Calculated properties

bixbyite In$_{2}$O$_{3}$, V$_{In}$ center, charge 0, spin 1/2, on the In site with 6 O at a mean 2.19 Å, about C2 symmetry, nucleus: In with 6 O at 2.10 to 2.31 Å, 4.47 Å from the atom with the most spin, mean of 2 alike; PBEsol on HSE06 geometries (remark: the isotropic part lacks core polarization); ¹¹⁵In isotropic hyperfine constant: -5.12 MHz; ¹¹⁵In anisotropic HF coupling A$_{aniso}$ (A∥ = A$_{iso}$ + 2A_aniso): 0.13 MHz
ZnGaInO$_{4}$ (P2/m, #10), Se$_{O}$ center, Ga and Zn ordered in rows, charge +3, spin 1/2, on the O site with 1 Ga and 3 In at a mean 2.15 Å, about C1 symmetry, nucleus: In with 6 O at 2.15 to 2.27 Å, 3.2 Å from the atom with the most spin; PBEsol on HSE06 geometries (remark: this charge is never the stable one; the isotropic part lacks core polarization); ¹¹⁵In isotropic hyperfine constant: -43.1 MHz; ¹¹⁵In anisotropic HF coupling A$_{aniso}$ (A∥ = A$_{iso}$ + 2A_aniso): -1.28 MHz